DFT results

formula	space group	system	theory	remark	result
D019 Co₃W	P6₃/mmc	biaxial ε_∥ = -2.4%, (0001) plane	DFT (PBEsol)	-	density of electronic states g(E) within roughly 0.2 eV on either side of the Fermi level 0.843 states/eV per atom; spin polarization ratio near the Fermi energy 0.31 %; max. atomic spin moment m_s 0.253 Bohr magnetons; mean in-plane stress σ_∥ (positive = tensile) -17.46 GPa
Al2O	I41/amd	-	OFR2	-	density of electronic states g(E) within roughly 0.2 eV on either side of the Fermi level 0.041 states/eV per atom
Nb2VSe4Te2	P3m1	-	rev-vdW-DF2	-	density of electronic states g(E) within roughly 0.2 eV on either side of the Fermi level 0.898 states/eV per atom; spin polarization ratio near the Fermi energy 2.74 %; max. atomic spin moment m_s 0.811 Bohr magnetons
Ta₂WS₂Se₄	P3m1	-	r2SCAN+D3(BJ)	-	density of electronic states g(E) within roughly 0.2 eV on either side of the Fermi level 0.517 states/eV per atom
Mo₄Cr₂Ta₃	P3̄m1	uniaxial strain ∥ [11̄00]: +2.25%, transverse dimensions constant	DFT (PBEsol)	-	density of electronic states g(E) within roughly 0.2 eV on either side of the Fermi level 0.589 states/eV per atom; E_strained − E_unstrained 8.350 meV per atom; uniaxial stress (+ tensile, − compressive) 7.606 GPa
Al₂Cr₃HfC₂	P3m1	-	MS-PBEl	-	density of electronic states g(E) within roughly 0.2 eV on either side of the Fermi level 0.518 states/eV per atom
La2Cd2Ge	Cmcm	-	vdW-DF2	-	density of electronic states g(E) within roughly 0.2 eV on either side of the Fermi level 0.943 states/eV per atom
alpha-PtTi	-	-	DFT (PBEsol)	-	density of electronic states g(E) within roughly 0.2 eV on either side of the Fermi level 0.999 states/eV per atom; mean carrier speed at the Fermi energy 3.341 10⁵ m/s
Al₄Ni₃Ru₂W	P4mm	-	WC	-	density of electronic states g(E) within roughly 0.2 eV on either side of the Fermi level 0.615 states/eV per atom
TaTi₅	P6̄2m	+2.4% uniaxial deformation along [0001]	WC	-	density of electronic states g(E) within roughly 0.2 eV on either side of the Fermi level 1.551 states/eV per atom
PtRu	Pm3̄m	-	DFT-LDA	-	density of electronic states g(E) within roughly 0.2 eV on either side of the Fermi level 1.349 states/eV per atom; mean carrier speed at the Fermi energy 4.165 10⁵ m/s
ZrHf₄C₄	I4/m	-	r2SCAN meta-GGA	-	density of electronic states g(E) within roughly 0.2 eV on either side of the Fermi level 0.238 states/eV per atom
D022 niobium trialuminide	I4/mmm	shear strain of +1.5% between the [100] and [001] directions	r2SCAN meta-GGA	-	density of electronic states g(E) within roughly 0.2 eV on either side of the Fermi level 0.147 states/eV per atom; E_strained − E_unstrained 1.276 meV per atom; shear stress 1.732 GPa
Sb₃Te₄	R3̄m	under 4.5 GPa pressure	HSE06+D3(BJ)	-	density of electronic states g(E) within roughly 0.2 eV on either side of the Fermi level 0.386 states/eV per atom
MgAuY₂	Fm3̄m	biaxial ε_∥ = +2%, (111) plane	r2SCAN meta-GGA	-	density of electronic states g(E) within roughly 0.2 eV on either side of the Fermi level 0.697 states/eV per atom; mean carrier speed at the Fermi energy 4.200 10⁵ m/s; E_strained − E_unstrained 7.752 meV per atom; mean in-plane stress σ_∥ (positive = tensile) 2.451 GPa
InGa2	I4/mmm	+3% uniaxial strain along [100], other dimensions held	DFT-LDA	doubtful: the k-mesh, or the interpolation on it, may be too coarse	density of electronic states g(E) within roughly 0.2 eV on either side of the Fermi level 0.395 states/eV per atom; mean carrier speed at the Fermi energy 11.29 10⁵ m/s
Ni3Ag	Pmm2	-	HSEsol	-	density of electronic states g(E) within roughly 0.2 eV on either side of the Fermi level 0.317 states/eV per atom; spin polarization ratio near the Fermi energy -31.42 %; max. atomic spin moment m_s 0.891 Bohr magnetons
Ta₅C₄N	R3̄m	-	DFT (PBEsol)	-	density of electronic states g(E) within roughly 0.2 eV on either side of the Fermi level 0.305 states/eV per atom; modulus of rigidity (Hill average) 210.4 GPa; polycrystalline Young's modulus (Hill) 523.7 GPa; C11 623.1 GPa; C12 177.2 GPa; C13 230.3 GPa
ordered Mn₂Ga₀.₅Al₀.₅N	P6̄m2	-	DFT (PBEsol)	-	density of electronic states g(E) within roughly 0.2 eV on either side of the Fermi level 0.649 states/eV per atom; spin polarization ratio near the Fermi energy -33.71 %; max. atomic spin moment m_s 1.601 Bohr magnetons
Ni₃Pt₅Co₂	C2/m	-	PBEsol+SOC	-	density of electronic states g(E) within roughly 0.2 eV on either side of the Fermi level 1.308 states/eV per atom; max. atomic spin moment m_s 1.871 Bohr magnetons; largest orbital moment magnitude on any atom 0.098 Bohr magnetons
Bi₂MnO₆	P3̄1m	-	r2SCAN meta-GGA	not the ground state	density of electronic states g(E) within roughly 0.2 eV on either side of the Fermi level 0.325 states/eV per atom; spin polarization ratio near the Fermi energy -4.12 %; max. atomic spin moment m_s 2.951 Bohr magnetons
CoN	F-43m	-	rSCAN	-	density of electronic states g(E) within roughly 0.2 eV on either side of the Fermi level 0.720 states/eV per atom; mean carrier speed at the Fermi energy 4.969 10⁵ m/s
SbAlP2	P-4m2	at 2 GPa	DFT (PBEsol)	-	density of electronic states g(E) within roughly 0.2 eV on either side of the Fermi level 0.412 states/eV per atom; mean carrier speed at the Fermi energy 5.409 10⁵ m/s
HfTe3Se	Ama2	-	mTASK	-	density of electronic states g(E) within roughly 0.2 eV on either side of the Fermi level 0.076 states/eV per atom